Simulation summary

Ti at the [001] Σ13 (320) symmetric tilt grain boundary in fcc Cu, Cu-site substitution, d = 3.4 Å from the GB plane, GB area per solute 0.69 nm² by r²SCAN (remark: this method missed its lab check) -> solute segregation energy, referenced to a substitutional site in bulk Cu (negative values favour segregation) 0.04 eV
S at the coincidence-site interface formed by Cu(111) and wurtzite-type AlN(0001) with Al termination, Γ = 1/0.72 atoms/nm², 13:9 interface supercell, twisted by 13.9°, AlN lattice strained -2.2% and -2.2% by PBEsol (remark: not checked against measurements; an idealized interface, with no sites tried inside the AlN) -> E<sub>seg</sub>,min (from a bulk Cu substitutional site, negative if bound) -1.12 eV
interfacial Co at coincident Cu(111)/Ti(0001), areal solute density 1/0.66 nm⁻², commensurate 4:3 surface cells, θ = 30°, ε(Ti) = -0.6%, -0.6% by r²SCAN (remark: not checked against measurements; an idealized interface, with no sites tried inside the Ti) -> E<sub>seg</sub>,min (from a bulk Cu substitutional site, negative if bound) -0.28 eV
Mg at the Cu/TiN coincidence phase boundary with (111) planes facing each other and Ti-terminated TiN, substitutional at the Cu site under greatest compression, 0.66 nm² per solute, 4:3 supercell matching, rotation 30°, in-plane strain in TiN of -2.4% and -2.4% by r²SCAN (remark: not checked against measurements; an idealized interface, with no sites tried inside the TiN) -> solute segregation energy, referenced to a substitutional site in bulk Cu (negative values favour segregation) 0.02 eV
Si at the coincidence interface of Cu(111) with Si-terminated 3C-SiC(111), Γ = 1/0.72 atoms/nm², 13:9 interface supercell, twisted by 13.9°, SiC lattice strained -1.4% and -1.4% by r²SCAN (remark: not checked against measurements; an idealized interface, with no sites tried inside the SiC) -> E<sub>seg</sub>,min (from a bulk Cu substitutional site, negative if bound) -0.34 eV
cobalt at the commensurate interface between Cu(111) and the Ta-terminated (0001) surface of trigonal Ta<sub>2</sub>N, solute substitution for Cu at a distance of 1.0 Å from the interface plane, one solute per 0.72 nm², 13:9 surface-cell coincidence, 13.9° rotation, strain on Ta<sub>2</sub>N -1.2% and -1.2% by r²SCAN (remark: not checked against measurements; an idealized interface, with no sites tried inside the Ta2N) -> solute segregation energy, referenced to a substitutional site in bulk Cu (negative values favour segregation) -0.26 eV